Calculated properties

cubic IrFeHfSc in F-43m, no. 216 was studied in r2SCAN, where its heat of formation equals -0.6 eV atom⁻¹.
trigonal PuRhBaO6 in P-31c, no. 163 was studied in r2SCAN, where its heat of formation equals -2.2 eV atom⁻¹.
Within r2SCAN, orthorhombic YbCO3 in Pmmn, no. 59 is found to have a heat of formation of -2.2 eV atom⁻¹.
Within r2SCAN, tetragonal Ag2Cu in I4/mmm, no. 139 is found to have a heat of formation of 0.1 eV atom⁻¹.
Sr2GeO4 in I4/mmm was studied in r2SCAN, where its heat of formation equals -2.7 eV atom⁻¹.
Within r2SCAN, orthorhombic Pt2MoGe2Si in Pmc2_1, no. 26 is found to have a heat of formation of -0.5 eV atom⁻¹.
Within r²SCAN+rVV10, cubic Ca3SrSb3 in P2_13, no. 198 is found to have a heat of formation of -1.2 eV atom⁻¹.
Within r2SCAN, tetragonal Cu3SmPb2Sr2O8 in P4/mmm, no. 123 is found to have a heat of formation of -1.9 eV atom⁻¹.
Within r2SCAN, rhombohedral Sc8P3NS3 in R-3m, no. 166 is found to have a heat of formation of -1.8 eV atom⁻¹.
Within r2SCAN, tetragonal Ag5Cu in P4/mmm, no. 123 is found to have a heat of formation of 0.0 eV atom⁻¹.
Within r2SCAN, monoclinic Al7Ga6 in C2/m, no. 12 is found to have a heat of formation of 0.1 eV atom⁻¹.
Within r2SCAN, trigonal OsBiPbO6 in P-31c, no. 163 is found to have a heat of formation of -1.1 eV atom⁻¹.
Within r2SCAN, tetragonal InSrBa2 in P4/mmm, no. 123 is found to have a heat of formation of -0.3 eV atom⁻¹.
Within r2SCAN, tetragonal Al2La5As in I4/mcm, no. 140 is found to have a heat of formation of -0.6 eV atom⁻¹.
orthorhombic AuBa2O3 in Cmcm, no. 63 was studied in r2SCAN, where its heat of formation equals -2.1 eV atom⁻¹.
Within r2SCAN, orthorhombic Au5Ni in Amm2, no. 38 is found to have a heat of formation of 0.1 eV atom⁻¹.
hexagonal In2Pd4YLa in P-6m2, no. 187 was studied in r2SCAN, where its heat of formation equals -0.9 eV atom⁻¹.
monoclinic PaPrBa2O6 in P2_1/c, no. 14 was studied in r2SCAN, where its heat of formation equals -3.5 eV atom⁻¹.
Within r2SCAN, MoRu3 in Pmm2 is found to have a heat of formation of 0.0 eV atom⁻¹.
Within r2SCAN, orthorhombic Rh4ScGe2 in Pnma, no. 62 is found to have a heat of formation of -0.8 eV atom⁻¹.
Within r2SCAN, tetragonal NbScO4 in I4_1/a, no. 88 is found to have a heat of formation of -3.3 eV atom⁻¹.
Within r²SCAN+U+rVV10, triclinic Fe2PbTlI8 in P1, no. 1 is found to have a heat of formation of -0.4 eV atom⁻¹.
tetragonal Ga2PdFe in P4/mmm, no. 123 was studied in r2SCAN, where its heat of formation equals -0.3 eV atom⁻¹.
orthorhombic ReY3B7 in Cmcm, no. 63 was studied in r2SCAN, where its heat of formation equals -0.7 eV atom⁻¹.